According to r²SCAN+rVV10//rev-vdW-DF2, Ru(acac)2(CO)2 adsorbed on Ru(10-15) precovered with 5.9 Al per nm² (1.69 nm² cell, acac: acetylacetonate) (remark: the same calculation in rev-vdW-DF2 missed its lab check on clean surfaces) has an adsorption energy (negative if bound) of -5.08 eV.